Simulation summary

compound; space group; case; theory; remark; result
Ti5Al2C3 MAX phase; -; dilute solid solution of phosphorus; DFT-r2SCAN; -; "solution energy of P on the C site -0.91 eV; enthalpy of solution of P substituting for C at the solubility limit 1.81 eV; P_C defect relaxation volume ΔV_rel 9.7 Å³"
cubic LiSr4B3N6; Im-3m; -; DFT-HSE06; -; "calculated E_g (direct) 4.17 eV; calculated band gap with SOC 3.21 eV"
Gd3YO6; Ia-3; -; a learned potential, on slabs that it relaxed and DFT didn't; -; "Wulff-averaged surface energy from slabs optimized by a machine learning interatomic potential without DFT relaxation 1.11 J/m2; Wulff area fraction of the main facet family from slabs relaxed with a machine-learning potential but not with DFT 100 %; equilibrium crystal shape (ECS) flatness (slabs relaxed by ML potential, not DFT) 1; elongation of the Wulff polyhedron based on surface slabs relaxed by a machine-learned force field instead of DFT 1; Wulff shape sphericity (MLIP-relaxed slabs, no DFT relaxation) 0.846"
Y3WO7; C2221; -; a search for surface states (r2SCAN); the crystal distorts in a learned potential; "calculated intrusion of empty surface bands into the bulk gap 0.00 eV; calculated energy by which filled surface states extend into the bandgap 0.17 eV; calculated combined extension of occupied and unoccupied surface states into the gap 0.17 eV"
LaPrS3; Pnma; -; DFT-r2SCAN; -; "density ρ 5.02 g cm⁻³; energy above the lowest-energy combination of other phases -5 meV atom⁻¹"
CuPt-ordered InGaP2; R3m; -; DFT-r2SCAN; -; bulk modulus B_0 76 GPa
triclinic KCdGeAs2; P-1; -; DFT-HSE06; -; calculated E_g (direct) 1.44 eV
PtGeS; Pca21; -; DFT-r2SCAN; -; bulk modulus B_0 147 GPa
monoclinic Nb7P4; C2/m; -; DFT-r2SCAN; -; total magnetic moment per atom 0.00 μ_B/atom
trigonal PmMn2O6; P-31m; -; DFT-r2SCAN; -; bulk modulus B_0 165 GPa
orthorhombic HgCd2Se2S; Cmc21; -; DFT-HSE06; -; ΔE_f -0.60 eV per atom
Co3Ga2Al2; R-3m; -; DFT-r2SCAN; -; total magnetic moment per atom 0.00 μ_B/atom
triclinic Pb2AuI7; P-1; (010) slab; r2SCAN+rVV10; -; ionization potential 6.65 eV
Ca2Pd4As3; P-62m; -; DFT-r2SCAN; -; V/N 18.6 A^3/atom
cubic BiIrS; P213; -; DFT-r2SCAN; -; V/N 19.7 A^3/atom
rhombohedral GdMg3Ni8; R3m; -; DFT-r2SCAN; -; ΔE_f -0.23 eV per atom